Simulation summary

At the r²SCAN ΔSCF on HSE06 geometries level, an O atom (bonded to 2 Si at 1.62 Å with an angle of 147°; 3.4 Å from the defect's centre; 2.5 Å into the amorphous SiO2 from the Si0.75Ge0.25/SiO2 interface at the channel's upper face) at a Si dangling bond (backed by one Ge, one O and one Si) with added CH3 (charge 0; 0.2 Å into the amorphous SiO2 from the Si0.75Ge0.25/SiO2 interface at the channel's upper face) in a stack of HfO₂/SiO₂ on strained Si₀.₇₅Ge₀.₂₅(001) with the in-plane lattice constant of Si (remark: atoms' shifts narrowly missed their lab check; one small model of the interface; the alloy is an ordered stand-in) shows a core-level O 1s binding-energy shift (relative to the same atom without the defect) of 0.00 eV.
At the PBEsol ΔSCF on HSE06 geometries level, an added O atom (bonded to 1 Si at 1.60 Å and 1 Hf at 2.08 Å with an angle of 162°; 0.6 Å into the amorphous HfO2 from the interface) at a Si dangling bond (backed by three Si) with added O (charge -1; 0.1 Å into the amorphous HfO2 from the interface) in a stack of HfO₂/Si(001) interface (remark: atoms' shifts narrowly missed their lab check; one small model of the interface) shows a core-level O 1s binding-energy shift (relative to the mean line inside the amorphous HfO2 without the defect) of -0.99 eV, an initial-state part of the O 1s shift (relative to the mean line inside the amorphous HfO2 without the defect) of -0.80 eV and a final-state (screening) part of the O 1s shift (relative to the mean line inside the amorphous HfO2 without the defect) of -0.19 eV.
At the PBEsol ΔSCF on HSE06 geometries level, an O atom (bonded to 1 H at 0.98 Å and 3 In at 2.19 to 2.28 Å; bonded to the added H; 3.1 Å into the amorphous In2O3 from the interface) at an In vacancy with added 3 H (charge +6; 3.0 Å into the amorphous In2O3 from the interface) in a stack of amorphous HfO₂/amorphous In₂O₃ heterostructure (remark: atoms' shifts narrowly missed their lab check; one small model of the interface; includes a wider rearrangement of the stack; an unsure alignment) shows a core-level O 1s binding-energy shift (relative to the mean line inside the amorphous In2O3 without the defect) of 2.21 eV, an initial-state part of the O 1s shift (relative to the mean line inside the amorphous In2O3 without the defect) of 1.45 eV and a final-state (screening) part of the O 1s shift (relative to the mean line inside the amorphous In2O3 without the defect) of 0.76 eV.
At the PBEsol ΔSCF on r²SCAN geometries level, a defect pair of a S-for-O substitution and a Ba-for-Hf substitution (S_O–Ba_Hf) in monoclinic hafnia [P2₁/c, monoclinic] (charge 0, on the O site with 3 Hf at 2.04 to 2.14 Å, atom: O with 2 Hf at 1.99 to 2.02 Å and 1 Ba at 2.62 Å, 2.6 Å from the defect) (remark: such values missed their lab check) shows a core-level O 1s binding-energy shift (relative to the same site in the perfect crystal) of -0.72 eV and a core-level O 1s binding-energy shift (relative to the mean over O's sites in the perfect crystal) of -0.95 eV.
At the r²SCAN ΔSCF on HSE06 geometries level, an O atom (bonded to 2 Si at 1.61 to 1.68 Å with an angle of 125°; 2.5 Å from the defect's centre; 0.9 Å into the amorphous SiO2 from the interface at the Si face (0001) of 4H-SiC) at an O vacancy with added H (charge +1; 0.8 Å into the amorphous SiO2 from the interface at the Si face (0001) of 4H-SiC) in a stack of nitrided SiO₂ layer on the basal faces of 4H-SiC (remark: atoms' shifts narrowly missed their lab check; one small model of the interface; a lower structure may be missing) shows a core-level O 1s binding-energy shift (relative to the mean line inside the amorphous SiO2 without the defect) of 0.39 eV.
According to r²SCAN ΔSCF, an O atom (neighbours Ga at 1.83 Å (which has 4 O), Ga at 1.88 Å (5 O), Zn at 2.04 Å (5 O), Ga at 2.13 Å (5 O)) in Ga-Zn-O in the amorphous phase (Ga:Zn at. ratio 5:1) (defect-free, melt-quenched sample 6) (remark: not checked against measurements; a learned potential made the glass) has a core-level O 1s binding-energy shift (relative to its element's mean in the defect-free film) of -0.02 eV.
According to HSE06 ΔSCF on r²SCAN geometries, an O atom (neighbours Ga at 1.83 Å (which has 4 O), Ga at 1.85 Å (4 O), In at 2.09 Å (6 O); 3.5 Å from the defect) at an O vacancy (charge +2; the missing O was bonded to 1 In and 2 Ga; nearest metals In at 2.4 Å, Ga at 2.5 Å, Ga at 2.6 Å, Ga at 2.8 Å and Ga at 3.2 Å) in In-Ga-O in the amorphous phase (In:Ga at. ratio 1:2) (remark: not checked against measurements; a learned potential made the glass; includes a lasting rearrangement of the glass; without the cell's charged background, about 0.2 eV higher per unit of positive charge) has a core-level O 1s binding-energy shift (relative to its element's mean in the defect-free film) of 0.06 eV.
At the PBEsol ΔSCF on HSE06 geometries level, an O atom (bonded to 2 Ge at 1.75 to 1.78 Å with an angle of 135°; 3.6 Å from the defect's centre; 0.8 Å into the amorphous GeO2 from the interface) at a Ge dangling bond (backed by three Ge) (charge -1; 1.3 Å into the Ge from the interface) in a stack of GeO2 on Ge(001) (remark: atoms' shifts narrowly missed their lab check; one small model of the interface) shows a core-level O 1s binding-energy shift (relative to the mean line inside the amorphous GeO2 without the defect) of -1.47 eV, an initial-state part of the O 1s shift (relative to the mean line inside the amorphous GeO2 without the defect) of -0.64 eV and a final-state (screening) part of the O 1s shift (relative to the mean line inside the amorphous GeO2 without the defect) of -0.83 eV.
At the HSE06 ΔSCF level, an O atom (bonded to 2 Al at 1.76 to 1.78 Å and 1 Ga at 2.22 Å; 4.6 Å from the defect's centre; 1.0 Å into the amorphous Al2O3 from the interface) at an O vacancy (charge 0; 0.8 Å into the β-Ga2O3 from the interface) in a stack of amorphous Al₂O₃ on (2̄01) β-Ga₂O₃ (remark: atoms' shifts narrowly missed their lab check; one small model of the interface; the glass has partly ordered; includes this model's interface dipole) shows a core-level O 1s binding-energy shift (relative to the mean line inside the β-Ga2O3 without the defect) of -0.19 eV.
According to r²SCAN ΔSCF, an O atom (of a hydroxyl; neighbours Ga at 1.83 Å (which has 4 O); H at 0.983 Å; 0.98 Å from the defect) at interstitial H (charge -1; as a hydroxyl; nearest metals Ga at 2.3 Å, Ga at 2.5 Å, Ga at 2.6 Å, Ga at 2.7 Å and Ga at 2.7 Å) in In-Ga-O in the amorphous phase (In:Ga at. ratio 1:5) (remark: a learned potential made the glass; metals trap two of the electrons, and in HSE06 such forms are almost never as stable as charge +1; includes a lasting rearrangement of the glass; without the cell's charged background, about 0.2 eV higher per unit of positive charge) has a core-level O 1s binding-energy shift (relative to its element's mean in the defect-free film) of 0.27 eV.
According to r²SCAN ΔSCF, a defect pair of a vacancy on the Hf sublattice and a Ti-for-Hf substitution (V_Hf–Ti_Hf) in zircon-type hafnium silicate (charge 0, atom: O with 1 O at 1.49 Å and 1 Si at 1.70 Å, 1.9 Å from the defect) (remark: such values missed their lab check; less sure, as charge may have moved towards the hole) has a core-level O 1s binding-energy shift (relative to the perfect crystal) of 1.77 eV and a final-state (screening) part of the O 1s shift (relative to the perfect crystal) of -0.17 eV.
At the r²SCAN ΔSCF on HSE06 geometries level, an O atom (bonded to 1 H at 0.97 Å, 2 In at 2.14 to 2.20 Å and 1 Zn at 2.21 Å; bonded to the added H; 0.6 Å into the amorphous InGaZnO4 from the interface) at a Ga vacancy with added H (charge -2; 1.1 Å into the amorphous InGaZnO4 from the interface) in a stack of a-SiO₂ on a-InGaZnO₄ (model 2) (remark: atoms' shifts narrowly missed their lab check; one small model of the interface; includes a wider rearrangement of the stack; atoms move off their sites) shows a core-level O 1s binding-energy shift (relative to the same atom without the defect) of 0.89 eV.